Computed values

crystal	case	functional	remark	d_min(Cl_ads–Ta_surf) [angstrom]	maximum bond length r_max(Cl–Ta_surf) [angstrom]	z coordinate relative to the highest non-hydrogen atom of the slab without adsorbate [angstrom]
pristine tantalum (110) substrate	Cl atom (bonded to 3 Ta of the surface; one of 3 alike) of reacted SiCl4 (split into ClSi (on Ta) and 3 × Cl (on Ta)), coverage 0.81 × 10¹⁴ cm⁻²	r2SCAN+rVV10	other products may be lower	2.51	2.63	1.9